First-principles data

According to LDA, a (100)-oriented intermetallic Ga$_{8}$Al$_{3}$ surface (space group C2/m, #12) (4.3 Å thick film) has a computed bandgap of 0.00 eV.

At the r²SCAN level, As1 S1 Se2 Tl3 (space group Cm, #8) shows a computed bandgap of 0.97 eV.

According to GGA-PBEsol, a (001)-oriented intermetallic Ba$_{2}$PdGa$_{2}$ surface (space group C2/m, #12) (10.6 Å thick film) has a computed bandgap of 0.00 eV.

According to PBEsol+DMFT, a (10-10)-oriented intermetallic V$_{2}$W surface (space group P6$_{3}$/mmc, #194) (8.5 Å thick film) has a computed bandgap of 0.00 eV.

At the GGA-PBEsol level, a (100)-oriented ordered GaAs$_{0.5}$Sb$_{0.5}$ surface (space group Pmn2$_{1}$, #31) (6.2 Å thick film) (remark: doubtful: the gap is so narrow that the bands may be crossed or inverted) shows a computed bandgap of 0.06 eV. Measurements on bulk GaAs0.5Sb0.5 (alloy, F-43m) find a band gap of 0.81 eV.

According to BEEF-vdW, the (010) surface of nickel tungsten oxide NiWO$_{4}$ (space group P2$_{1}$/c, #14) (9.3 Å thick film) has a computed bandgap of 0.93 eV. In the lab, bulk NiWO4 (wolframite, P2/c) shows a band gap of 2.97 eV.

According to OFR2, Al1 Ga1 In8 P4 Sb6 (space group C2, #5) has a computed bandgap of 0.00 eV.

At the r²SCAN level, a (110)-oriented Pb3 Se1 Te2 surface (space group P4/nmm, #129) (9.6 Å thick film) shows a computed bandgap of 0.97 eV.

At the HSE level, Ca4PoTe3 (space group Pm-3m) shows a computed bandgap of 2.28 eV.

At the HSE level, intermetallic Au$_{5}$Ag$_{4}$ (space group I4/mmm, #139) shows a computed bandgap of 0.00 eV.

At the HISS+SOC level, a (010)-oriented F6 Sr1 Te1 surface (space group C2/m, #12) (9.5 Å thick film) shows a computed bandgap of 4.83 eV.

At the r²SCAN level, a (10-10)-oriented Ba2 F1 N1 surface (space group R-3m, #166) (10.2 Å thick film) shows a computed bandgap of 0.00 eV.

According to HSE06+D3(BJ), TiSnSe4 (space group C2/m) has a computed bandgap of 0.00 eV.

According to optB88-vdW, the (100) surface of lanthanum iridium platinum phosphide La$_{2}$Ir$_{2}$Pt$_{2}$P$_{3}$ (space group I-4m2, #119) (8.2 Å thick film) has a computed bandgap of 0.00 eV.

At the HSE level, the (110) surface of aluminum vanadium oxide AlVO$_{4}$ (space group Cmcm, #63) (9.1 Å thick film) shows a computed bandgap of 2.88 eV.

According to AM05, the (100) surface of lanthanum iron germanide LaFeGe$_{3}$ (space group I4mm, #107) (4.3 Å thick film) has a computed bandgap of 0.00 eV.

According to HSE, a (010)-oriented As1 Ru1 Sb1 surface (space group P2$_{1}$/c, #14) (16.1 Å thick film) has a computed bandgap of 0.48 eV.

According to HSE, intermetallic CaAgCu$_{4}$ (space group I-4m2, #119) has a computed bandgap of 0.00 eV.

At the HSE06+D3(BJ) level, the molybdenum rhenium sulfide Mo$_{3}$Re$_{2}$S$_{10}$ (space group Cm, #8) (remark: doubtful) shows a computed bandgap of 0.31 eV.

According to HSE, the magnesium zirconium oxide Mg$_{2}$ZrO$_{4}$ (space group C2/m, #12) has a computed bandgap of 5.58 eV.

According to LDA, the (11-20) surface of LiNbO3-type MgTiO3 (space group R3c) (10.1 Å film) has a computed bandgap of 2.88 eV. As measured, bulk MgTiO3 (geikielite, R-3) has a band gap of 3.7 eV.

At the r²SCAN level, a (10-10)-oriented intermetallic La$_{2}$Rh$_{3}$Zn surface (space group P6$_{3}$/mmc, #194) (9.6 Å thick film) shows a computed bandgap of 0.00 eV.

According to HSE, the (110) surface of Ba2Ir3O8 (space group C2/m) (5.6 Å film) has a computed bandgap of 0.00 eV.

At the r²SCAN level, Ba8N4BrClI2 (space group P2/m) shows a computed bandgap of 1.31 eV.

At the HSE12 level, intermetallic Ni$_{3}$Ga$_{2}$Al (space group P4/mmm, #123) shows a computed bandgap of 0.00 eV.

According to optB88-vdW, Hf3PtS8 (space group P2/m) has a computed bandgap of 1.11 eV.

At the HSE level, a (11-20)-oriented Al1 P1 S1 Zn1 surface (space group R3m, #160) (5.7 Å thick film) shows a computed bandgap of 1.95 eV.

According to GGA-PBEsol, a (001) film of BaMgS2 (about 9 Å thick (on the ordered crystal's own axes), with Pb for the outermost Ba) has a computed bandgap of 1.61 eV.

According to HSEsol, a 2D sheet of Ag1 Cr1 F1 O3 (space group C2/m, #12) (2 layers thick) has a computed bandgap of 3.29 eV.

According to r²SCAN+D3(BJ), a 2D sheet of Ga1 In3 Se3 Te1 (space group Pm, #6) (2 layers thick) has a computed bandgap of 1.49 eV.

According to HSE, a (110)-oriented H1 La1 O1 surface (space group F-43m, #216) (7.9 Å thick film) has a computed bandgap of 4.27 eV.

According to MS0, a thin (100)-oriented layer of strontium indium nitride SrInN (slab thickness of about 10 Å, surface indexed in the ordered cell) has a computed bandgap of 0.00 eV.